DFT results

## BaRu2O6(100) surface [#55], 12.0 Å film
r2SCAN results
mean distance to the nearest neighbour: 1.972 Å
distance between the film's outermost nuclei: 11.06 Å
shortest distance between two atoms: 1.818 Å

## φ-AgIn2, Na_Ag center, 25% Na
r2SCAN results
density of states within about 0.4 eV of the Fermi level: 0.361 states/eV per atom